* Zn2Sn2Se3Te3 in Cm, sheet, 1 layer: PBE+D3(BJ) cleavage energy 0.4 J/m2
* HfTe5 in Cmcm, sheet, 1 layer: MACE-MPA-0+D3(BJ) (machine-learned potential) cleavage energy 0.4 J/m2
* WSeTe in R3m, rhombohedral, sheet, 4 layers: PBE+D3(BJ) cleavage energy 0.7 J/m2
* arsenic(III) selenide in C2/m, monoclinic, sheet, 2 layers: PBE+D3(BJ) cleavage energy 0.5 J/m2
* NbSe2 in P63/mmc, sheet, 3 layers: PBE+D3(BJ) cleavage energy 0.6 J/m2
* SrBi₂O₄ in C2/m, monoclinic, sheet, 2 layers: PET-OMAD-S+D3(BJ) (machine-learned potential) cleavage energy 0.7 J/m2
* Fe₂AsI in P4mm, tetragonal, sheet, 2 layers: PBE+D3(BJ) cleavage energy 0.7 J/m2
* MgCdCl₄ in C2/m, monoclinic, sheet, 2 layers: PBE+D3(BJ) cleavage energy 0.2 J/m2